Simulation summary

Mo(OH)Cl$_{4}$* + H* -> MoCl$_{4}$* + H$_{2}$O* on Mo (110) by r2SCAN+rVV10//rev-vdW-DF2 (remark: this method puts whole depositions too far uphill) → ΔE of reaction with adsorbates at infinite separation 0.47 eV
La-doped polar orthorhombic Hf$_{0.5}$Zr$_{0.5}$O$_{2}$ (Pca2₁) with La on 6.25% of cation sites and charge-compensating vacancies on 1.56% of O sites, (001) film at -2% biaxial strain, one quasi-random Hf15Zr15La2O63 cell by LDA (remark: not checked against measurements) → ⟨ε^S⟩, static relative permittivity 23.0, static relative permittivity ε$_{r}$ along the film normal at constant strain 26.0, mean optical dielectric constant 5.31, low-frequency dielectric constant along [100], the long axis, at constant strain 19.7, static relative permittivity ε$_{r}$ along the b axis at constant strain 23.4, clamped static relative permittivity along the polar axis c 26.0
an adlayer of atomic F on Al-terminated RuAl(100), 1.07 nm² cell by rev-vdW-DF2 (remark: the surface itself rearranges; may be far too high, as forms that rebuild the surface were set aside) → work function at a coverage of 20.5 per nm² 6.13 eV, layer-averaged Bader charge of the adsorbates at a surface density of 20.5 nm⁻² -0.89 e, work function at a coverage of 21.4 per nm² 6.11 eV, layer-averaged Bader charge of the adsorbates at a surface density of 21.4 nm⁻² -0.89 e, work function at a coverage of 22.3 per nm² 5.92 eV, layer-averaged Bader charge of the adsorbates at a surface density of 22.3 nm⁻² -0.90 e
amorphous HfO2 with 6.7 OH per nm², reaction O-H* + MoO2Cl2 → O-MoO2Cl* + HCl (first ligand exchange), 1.19 nm² cell by r2SCAN+rVV10 (remark: one patch of a glass that a learned potential made; other bonds change too) → Mo-O bond length of the newly formed bond in the product 1.80 Å
amorphous Si2N2O with 1.7 NH2, 3.4 OH and 3.4 NH per nm², etch step (*NH)2(*O)Si(OH) + HF(g) → (*NH)2SiF(OH) + *OH (HF breaking the Si-O back bond, with a neighbouring group of the surface as the proton's relay), at the Si that starts bonded to O at 1.62, O at 1.66, N at 1.70 and N at 1.73 Å, whose 1.66 Å bond breaks, 1.18 nm² cell by r2SCAN+rVV10 (remark: not checked against measurements; its edge-sharing tetrahedra may be unusually reactive; one patch of a glass that a learned potential made; one site of one small amorphous model; the surface is metastable, as it has a lower form) → product energy minus the sum of the isolated reactant energies -0.56 eV
glassy Ga$_{2}$O$_{3}$, Ga atom (neighbours O at 1.80, 1.83, 1.85 and 1.86 Å; nearest metal Ga at 2.99 Å; 3.25 Å from the defect) at an O vacancy (charge +1; the missing O was bonded to 3 Ga; nearest metals Ga at 1.9 Å, Ga at 2.2 Å, Ga at 2.3 Å, Ga at 3.3 Å and Ga at 3.4 Å) by HSE06 on r2SCAN geometries (remark: a learned potential made the glass; this form is never the stable one in HSE06) → s-projected atomic spin population (PAW sphere) -0.001 electrons, p-projected spin density integrated over the atomic PAW sphere -0.001 electrons, n$_{d}$↑ − n$_{d}$↓ in the atom's PAW sphere 0.000 electrons
pseudomorphic Al$_{0.25}$Ga$_{0.75}$N/GaN(0001), Al atom (bonded to 3 N at 1.88 to 1.89 Å; 1.9 Å from the defect's centre; 1.0 Å into the Al0.25Ga0.75N from the interface at the N face (000-1) of GaN) at an N vacancy (charge 0; spin moment 1 μB; 0.9 Å into the GaN from the interface at the N face (000-1) of GaN) in a stack by r2SCAN ΔSCF on HSE06 geometries (remark: atoms' shifts narrowly missed their lab check; one small model of the interface; the alloy is an ordered stand-in; the mean of any spin-split line; includes a move of the unpaired electrons, which photoemission may not show; the frozen core made Al's shifts 12% off in test molecules) → ΔE$_{B}$(Al 2p) relative to the same atom in the defect-free system 0.01 eV
amorphous In-Zn oxide (In:Zn = 1:3), In atom (with a share of the trapped electrons; neighbours O at 2.12, 2.15 and 2.16 Å; nearest metal Zn at 3.12 Å; 3.01 Å from the defect) at interstitial H (charge -1; as a hydroxyl; nearest metals Zn at 2.6 Å, In at 2.7 Å, In at 2.8 Å, Zn at 2.9 Å and Zn at 2.9 Å) by r²SCAN (remark: not checked against measurements; a learned potential made the glass; it may ionize in a larger cell; metals trap two of the electrons, and in HSE06 such forms are almost never as stable as charge +1; without the cell's charged background, about 0.2 eV higher per unit of positive charge; with the core hole its sign may differ) → initial-state In 1s binding energy relative to the average for indium in the defect-free film 0.64 eV, initial-state chemical shift of the In 1s XPS binding energy from the same atom's defect-free value 0.38 eV
bare α-Al2O3(0001), reaction SiMe2(NMe2)2 → SiMe2(NMe2)* + NMe2* (dissociative adsorption), 1.37 nm² cell by HSE06-D3(BJ)//r2SCAN+rVV10 (remark: r2SCAN+rVV10 missed its lab check on barriers) → E$_{a}$ from the adsorbed state 0.53 eV, transition state energy with respect to the isolated reactants -2.20 eV, energy barrier of the reverse step 0.61 eV
H-covered Si(111) surface, apart from the reacting sites, reaction GeH4(g) → GeH3* + H* (dissociative adsorption) at two neighbouring top atoms (bare Si and bare Si), 1.15 nm² cell by r2SCAN+rVV10 (remark: this method missed its lab check on barriers) → E$_{a}$ from the adsorbed state 0.09 eV, transition state energy with respect to the isolated reactants -0.07 eV, energy barrier of the reverse step 2.56 eV
amorphous In-Zn-O with In:Zn = 1:5, Zn atom (neighbours O at 1.92, 1.93, 1.99 and 2.00 Å; H at 2.12 Å; nearest metal Zn at 2.69 Å; 2.12 Å from the defect) at interstitial H (charge 0; as H on metal; nearest metals Zn at 1.7 Å, Zn at 1.8 Å, Zn at 2.1 Å, Zn at 3.0 Å and Zn at 3.1 Å) by r²SCAN (remark: a learned potential made the glass; the structure isn't a minimum in HSE06; this form is never the stable one in HSE06) → s-projected atomic spin population (PAW sphere) -0.005 electrons, p-projected spin density integrated over the atomic PAW sphere -0.005 electrons, n$_{d}$↑ − n$_{d}$↓ in the atom's PAW sphere 0.031 electrons
an isolated pair of neutral In and Tl atoms, lowest electronic state found, spin-unrestricted by scalar-relativistic Hartree-Fock (remark: unlike r2SCAN's) → excess of α over β electrons at an interatomic distance of 0.4 Å 0.00, excess of α over β electrons at an interatomic distance of 0.6 Å 4
oxygen vacancy in amorphous In–Zn–O (In:Zn = 5:1), mean over samples by r²SCAN (remark: a learned potential made the glass; not checked against measurements) → activation energy for long-range migration out of the deepest trap site, charge +2 1.15 eV
MgO (Fm$\bar{3}$m), V$_\text{Mg}$, charge 0, spin 1, about D4h symmetry by DD-PBE0 on HSE06 geometries (remark: HSE06, which gave the structure, may spread the hole too far) → N↑ − N↓ summed over all Mg atoms -0.03 electrons, N↑ − N↓ summed over all O atoms 2.02 electrons
Sr-doped polar orthorhombic HfO$_{2}$ (Pca2₁) with Sr on 3.12% of cation sites and charge-compensating vacancies on 1.56% of O sites, (001) film at -1% biaxial strain, one quasi-random Hf31SrO63 cell, lowest unconstrained path found for polarization reversal in 32 formula units by HSE06 on r2SCAN+rVV10 geometries → calculated bandgap energy (at the transition state) 5.4 eV
BN (F-43m), Cl on N's site, charge +1, 1 unpaired electron by HSE06 (partly with r2SCAN force constants) + T-matrix (remark: not checked against measurements; the defect's scattering is probably a little low; a weak resonance can come from the cell's size; leaves out scattering by the defect's spin or reorientation) → frequency of resonant phonon scattering 11 THz